DFT results

Task: estimate the DFT (LDA) result for tetragonal WFe2Ni in P4/mmm (remark: doubtful: it includes the strain energy of another functional's geometry).
Answer: formation energy -0.11 eV/atom

Q: What does MACE-MPA-0 (machine-learned potential) give for orthorhombic VGa2 in Fddd?
A: The formation energy is -0.13 eV/atom.

Task: estimate the rVV10 result for monoclinic C4H6N2Te3 in P21/c.
Answer: formation energy 0.21 eV/atom

Task: estimate the optB88-vdW result for rhombohedral Hf2V2C3N in R-3m (remark: doubtful: it includes the strain energy of another functional's geometry).
Answer: formation energy -1.01 eV/atom